Calculated properties

Q: What does PBE give for CuCo (C2/m, #12) (uniaxial [100] strain of -1.6%) (remark: doubtful: the average over energy may be far from the value at the Fermi level itself, and can even change the other way)?
A: The electronic DOS in a window of about ±0.2 eV centered on the Fermi energy is 0.914 states/eV per atom, the average vF is 2.739 10⁵ m/s and the spin polarization around the Fermi energy is -61.53 %.

Task: estimate the LAK result for P₄S₅ (P2₁/m, #11) (shear strain of +3.6% between the [100] and [010] directions).
Answer: calculated lowest direct band-gap energy E_dir 2.715 eV

Q: What does r2SCAN give for MoZr₃N₄ (Cmmm, #65) (external pressure of 3 GPa)?
A: The V/N is 11.4 A^3/atom.

Task: estimate the PBE+D3(BJ) result for Mo₃WS₆Se₂ (P3m1, #156) (+3% isotropic strain within the (0001) plane).
Answer: V/N 18.7 A^3/atom